{"formula": "gaseous BrCl⁺", "case": "doublet, cation of: bromine monochloride", "xc": "ωB97X-D3(BJ)", "Hirshfeld charge on the Br atom [e]": 0.62, "Hirshfeld charge on the Cl atom [e]": 0.38, "Hirshfeld spin population on the Br atom": 0.61, "Hirshfeld spin population on the Cl atom": 0.39}